Computed values

Y3MnAl4O12 (space group Ibca) by r2SCAN+U => mean atomic volume 11 Å3/atom